Simulation summary

| Compound | Symmetry | System | Method | Computed band gap [eV] |
|---|---|---|---|---|
| Ga2Al3P4As | Imm2 | at 8 GPa | GW (G0W0 from r2SCAN) | 2.1 |
| Cs2RbWBr6 | Fm-3m | - | r²SCAN | 0.0 |